Simulation summary

monoclinic C5H4O2S3 (P21/c) by r2SCAN + SOC → spin splitting of the valence band 0.00 meV, valence-band spin-splitting coefficient α 0.00 eV Å, spin-splitting energy ΔE (CB) 0.00 meV, linear spin-splitting coefficient of the conduction band 0.00 eV Å
triclinic Au2 Ba1 S1 Se3 Sn1 (P1) by HSE06 hybrid DFT → calculated smallest direct gap 1.42 eV, calculated Eg (with SOC) 1.29 eV, calculated Eg^dir (with SOC) 1.39 eV